Calculated properties

Ti3RuPd4 intermetallic in P4/mmm, (110) surface, 9.0 Å film by DFT-PBEsol -> mean density of states in a window of roughly ±0.2 eV centred on E_F 0.795 states/eV per atom
Zr4TiIn3 intermetallic in I4/mmm by vdW-DF3-opt2 -> mean density of states in a window of roughly ±0.2 eV centred on E_F 0.982 states/eV per atom
TiW3 intermetallic in Immm by DFT-PBEsol -> mean density of states in a window of roughly ±0.2 eV centred on E_F 0.724 states/eV per atom, mean Fermi velocity ⟨v_F⟩ 4.617 10⁵ m/s
Hf8Al intermetallic in I4/mmm, (100) surface, 9.4 Å film by DFT-PBEsol -> mean density of states in a window of roughly ±0.2 eV centred on E_F 1.093 states/eV per atom
NiAgCu2Al6 in Cm, (010) surface, 4.1 Å film by DFT-PBEsol (remark: doubtful) -> mean density of states in a window of roughly ±0.2 eV centred on E_F 0.430 states/eV per atom
Ta5Cu intermetallic in C2/m, (110) surface, 6.4 Å film by HSE12s -> mean density of states in a window of roughly ±0.2 eV centred on E_F 0.802 states/eV per atom
Ta2Nb2C3 (tantalum niobium carbide) in R-3m, (10-11) surface, 10.7 Å film by DFT (r2SCAN) (remark: doubtful: the cells may differ in a second way, such as a distortion that only some of them made, so their differences needn't come from the stated change) -> mean density of states in a window of roughly ±0.2 eV centred on E_F 0.383 states/eV per atom
Au2Al intermetallic in Cmc21, (010) surface, 13.3 Å film by HISS -> mean density of states in a window of roughly ±0.2 eV centred on E_F 0.223 states/eV per atom
Fe5Co6Al intermetallic, slab cut parallel to the (001) plane, about 12 Å thick ({110} on the underlying cubic axes), with Ni for the outermost Co by DFT (r2SCAN) -> mean density of states in a window of roughly ±0.2 eV centred on E_F 0.342 states/eV per atom, spin polarization near the Fermi level -4.32 %, largest local magnetic moment (spin contribution) 3.292 μ_B
SrMg2Zn2In2 intermetallic in R-3m, (11-20) surface, 4.6 Å film by hybrid DFT (HSE06) (remark: doubtful) -> mean density of states in a window of roughly ±0.2 eV centred on E_F 0.508 states/eV per atom
TaIr8 in I4/mmm, (100) surface, 8.2 Å film by MS-PBEl -> mean density of states in a window of roughly ±0.2 eV centred on E_F 1.185 states/eV per atom
Fe4Co5 intermetallic in I4/mmm, (110) surface, 11.9 Å film by DFT (LDA) -> mean density of states in a window of roughly ±0.2 eV centred on E_F 1.008 states/eV per atom, spin polarization near the Fermi level -68.18 %, largest local magnetic moment (spin contribution) 2.890 μ_B
ZrAgAl intermetallic in P-6m2, (11-20) surface, 11.2 Å film by DFT-PBEsol -> mean density of states in a window of roughly ±0.2 eV centred on E_F 0.892 states/eV per atom
MnFe2Ni in P3m1, (11-20) surface, 4.9 Å film by DFT (LDA) -> mean density of states in a window of roughly ±0.2 eV centred on E_F 1.136 states/eV per atom, spin polarization near the Fermi level -53.32 %, largest local magnetic moment (spin contribution) 4.167 μ_B
Ti4GaAlN2 in P-6m2 by DFT-PBEsol -> mean density of states in a window of roughly ±0.2 eV centred on E_F 0.432 states/eV per atom, Hill shear modulus 122.4 GPa, E_VRH 295.9 GPa, C11 326.9 GPa, C12 81.44 GPa, C13 100.2 GPa
ScPd2Ga intermetallic in P63/mmc, (10-10) surface, 7.4 Å film by DFT (r2SCAN) -> mean density of states in a window of roughly ±0.2 eV centred on E_F 0.635 states/eV per atom
Ba2Rh2Zn in R-3m by DFT-PBEsol -> mean density of states in a window of roughly ±0.2 eV centred on E_F 0.956 states/eV per atom
Ag7Al intermetallic in I4/mmm, (100) surface, 8.1 Å film by DFT-PBEsol -> mean density of states in a window of roughly ±0.2 eV centred on E_F 0.321 states/eV per atom
Co4Ni3 intermetallic in P63/m, (0001) surface, 4.0 Å film by HSEsol -> mean density of states in a window of roughly ±0.2 eV centred on E_F 0.154 states/eV per atom, spin polarization near the Fermi level 74.18 %, largest local magnetic moment (spin contribution) 2.231 μ_B
Pd4Si (palladium silicide) in P4/nbm, (101) surface, 9.1 Å film by DFT-PBEsol -> mean density of states in a window of roughly ±0.2 eV centred on E_F 0.446 states/eV per atom
Y2CuGa intermetallic in P4/mmm, (110) surface, 4.9 Å film by DFT (LDA) -> mean density of states in a window of roughly ±0.2 eV centred on E_F 1.200 states/eV per atom
AuCu5 intermetallic in Cmmm, (100) surface, 11.0 Å film by DFT (r2SCAN) -> mean density of states in a window of roughly ±0.2 eV centred on E_F 0.290 states/eV per atom
MgMnCu2S4 (magnesium manganese copper sulfide) in I-42m, (100) surface, 10.6 Å film by DFT (r2SCAN) -> mean density of states in a window of roughly ±0.2 eV centred on E_F 0.293 states/eV per atom, spin polarization near the Fermi level 99.14 %, largest local magnetic moment (spin contribution) 4.061 μ_B
LaY2Ni4Zn2 intermetallic in C2/m by DFT (r2SCAN) -> mean density of states in a window of roughly ±0.2 eV centred on E_F 0.661 states/eV per atom